formula; symmetry; theory; remark; result; measured
monoclinic Na₂BaCeCl₈; P2/m; r²SCAN+rVV10; -; "electric field gradient V_zz at Na 0.46 ×10²¹ V/m²; η_Q(Na) 0.02; magnitude of the Na quadrupole coupling constant 1.16 MHz; highest Na NQR frequency 0.579 MHz; electric field gradient V_zz at Ba -7.27 ×10²¹ V/m²; η_Q(Ba) 0.98"; -
CoGeOSe; Pca21; r2SCAN meta-GGA; -; mean Co spin magnetic moment including the spin polarization it induces 3 μB; -
monoclinic Cs₄NaHf₃H₂F₁₉; P2₁/m; r2SCAN meta-GGA; -; "electric field gradient V_zz at Na 0.99 ×10²¹ V/m²; η_Q(Na) 0.51; magnitude of the Na quadrupole coupling constant 2.48 MHz; highest Na NQR frequency 1.30 MHz"; -
SrFe2B6; Immm; r2SCAN meta-GGA; -; cell volume per atom 9.3 Å^3/atom; -
orthorhombic Sr₂Ag₂Sn₃; Cmcm; r2SCAN meta-GGA; -; N(E_F) with SOC 0.36 per eV per atom; -
monoclinic Y₆SbP₃S₂; C2/m; r2SCAN meta-GGA; -; "Drude plasma energy ħΩ_p 4.02 eV; rms Fermi velocity ⟨v_F²⟩^(1/2) 7.41 ×10⁵ m/s; figure of merit ρ_0λ 23.1 ×10⁻¹⁶ Ω m²; ħω_p,min 3.79 eV; ω_p,max 4.16 eV; product of resistivity and electron mean free path along the most favourable axis 21.4 ×10⁻¹⁶ Ω m²"; -
CsCl-type potassium fluoride; -; r2SCAN meta-GGA; -; "distance to the convex hull 57 meV atom⁻¹; crystal binding energy relative to isolated atoms 3.74 eV per atom; calculated density 3.00 g/cm^3"; "KF (Fm-3m): cohesive energy 735 kJ/mol, or 3.81 eV per atom (atomization energy of the solid, per formula unit); KF (cubic, Fm-3m): density 2.481 g/cm³"
monoclinic EuGe₂I₆; C2/m; r²SCAN+rVV10; -; electron band mass 0.53 mₑ; -
monoclinic Mg₃In₈; C2/m; r2SCAN meta-GGA; -; "elastic stiffness C11 56.7 GPa; elastic stiffness C12 38.9 GPa; elastic stiffness C13 40.9 GPa; elastic stiffness C22 54.9 GPa; elastic stiffness C23 38.8 GPa; elastic stiffness C33 55.6 GPa"; -
monoclinic GdY₃Ni₄; Pm; r2SCAN meta-GGA; -; "worst-axis ρ_0λ 24.8 ×10⁻¹⁶ Ω m²; current spin polarization 1 %"; -
cubic Er₅Mg₂₄; I4̄3m; r2SCAN meta-GGA; -; "unscreened plasma energy of the conduction electrons 2.86 eV; lowest plasmon energy 11.34 eV; plasmonic figure of merit −ε′/ε″ at 633 nm 1.1; α_s (opaque sample) 25 %; T_vis of a 10 nm film 26 %; mean imaginary dielectric constant ε₂ due to interband transitions at wavelengths of 800 to 2500 nm 57"; -
Pr2Co2Al; C2/c; r2SCAN meta-GGA; -; "volume-specific absorption cross-section σ_abs/V of a small sphere in H₂O (400–700 nm) 14 μm²/μm³; volume-specific absorption cross-section σ_abs/V of a small sphere in H₂O (700–1350 nm) 4.0 μm²/μm³"; -
cubic CaCeReH₆; F4̄3m; r2SCAN meta-GGA; -; "nearest-neighbour Re–H distance 1.77 angstrom; nearest-neighbour Ca–H distance 2.60 angstrom; nearest-neighbour Ce–H distance 2.60 angstrom"; -
trigonal BaAs₂O₆; P3̄1m; r2SCAN meta-GGA; -; "elastic stiffness C11 265 GPa; elastic stiffness C12 99.9 GPa; elastic stiffness C13 56.3 GPa; elastic stiffness C33 165 GPa; elastic stiffness C44 42.0 GPa; elastic stiffness C15 21.4 GPa"; -
C3H5Cl3MnN2; C2/c; r²SCAN+rVV10; -; "ratio of bulk modulus to shear modulus 2.40; longitudinal sound velocity 3.66 km/s; shear-wave speed c_s 1.89 km/s; Debye sound velocity v_D 2.12 km/s; characteristic Debye temperature Θ 268 K; minimum lattice thermal conductivity κ_min 0.75 W m-1 K-1"; -
Hf5Co2Ir; I4/mcm; r2SCAN meta-GGA; -; "5d orbital population per Hf atom (occupied states) 3.0; band center ε_5d − E_F of occupied Hf states -2.35 eV; 3d orbital population per Co atom (occupied states) 7.9; band center ε_3d − E_F of occupied Co states -2.01 eV; 5d orbital population per Ir atom (occupied states) 7.9; band center ε_5d − E_F of occupied Ir states -3.54 eV"; -
KZnVCl6; C2/c; r²SCAN+U+rVV10; -; theoretical bandgap 1.59 eV; -
monoclinic CaCm₂Te₄; P2/m; r²SCAN+rVV10 shifted to the HSE06 gap; -; "RI at 589 nm (32° from the c axis) 3.24; refractive index at 589 nm for light polarized along b 3.54; 589 nm refractive index along an indicatrix axis inclined at 14° to a 3.77"; -
tetragonal Ti₃Rh₁₂Sn; P4/mmm; r2SCAN meta-GGA; -; "volume-specific absorption cross-section σ_abs/V of a small sphere in H₂O (400–700 nm) 7.6 μm²/μm³; volume-specific absorption cross-section σ_abs/V of a small sphere in H₂O (700–1350 nm) 2.8 μm²/μm³"; -
HoBiBr6; C2; HSE06 hybrid DFT; 4f levels left out; theoretical bandgap 4.40 eV; -
Mn2(SO4)3; P21/c; HSE06 hybrid DFT; -; theoretical direct band gap 2.79 eV; -
monoclinic Ca₂PtZn₂; C2/c; r2SCAN meta-GGA; -; Fermi-level density of states 0.40 per eV per atom; -
orthorhombic IrAl₂; Cmcm; r2SCAN meta-GGA; -; "shear modulus μ 98.5 GPa; modulus of elasticity 250 GPa; Poisson's ratio 0.27; calculated density 9.03 g/cm^3; bulk modulus (K) 182 GPa; A_U 0.23"; -
orthorhombic La₂CoNiSi₄; Amm2; r2SCAN meta-GGA; -; "Drude plasma energy ħΩ_p 2.98 eV; rms Fermi velocity ⟨v_F²⟩^(1/2) 3.61 ×10⁵ m/s; figure of merit ρ_0λ 21.8 ×10⁻¹⁶ Ω m²; ħω_p,min 1.86 eV; ω_p,max 3.65 eV; product of resistivity and electron mean free path along the most favourable axis 15.0 ×10⁻¹⁶ Ω m²"; -
Rb2ScGaBr6; R-3; r²SCAN+rVV10; -; "4p orbital population per Rb atom (occupied states) 6.0; centre of gravity of the occupied Rb 4p states with respect to the top of the valence band -10.22 eV; 3d orbital population per Sc atom (occupied states) 1.6; 4s orbital population per Ga atom (occupied states) 1.9; centre of gravity of the occupied Ga 4s states with respect to the top of the valence band -2.87 eV; 4p orbital population per Ga atom (occupied states) 1.0"; -
hexagonal YAgZn₄; P6/mmm; r2SCAN meta-GGA; -; K_0 85 GPa; -
TlHSO4; P21/m; r2SCAN meta-GGA; -; cell volume per atom 14.3 Å^3/atom; -
PrNbO4; C2/c; r2SCAN meta-GGA; -; elastic stiffness C46 9.1 GPa; -
Sc2NiPt2Zn; Ibam; r2SCAN meta-GGA; -; "average QTAIM atomic volume of Sc 10.7 Å^3; average QTAIM atomic volume of Ni 13.3 Å^3; average QTAIM atomic volume of Pt 26.2 Å^3; average QTAIM atomic volume of Zn 12.9 Å^3"; -
tetragonal MgFeAlO₄; P4₁22; HSE06 hybrid DFT; -; theoretical bandgap 3.44 eV; -
triclinic MnGe₃Cl₈; P1; r²SCAN+U+rVV10; -; "T_N 8.9 K; magnetic transition temperature from mean-field theory (MFT) 43 K; Weiss constant θ -43 K; magnon bandwidth W 4.4 meV; largest spin-wave velocity 3.5 km/s; minimum magnon velocity v_min 0.31 km/s"; -
rhombohedral Ti₄SnC₂; R3̄m; r2SCAN meta-GGA; -; formation enthalpy -0.74 eV per atom; -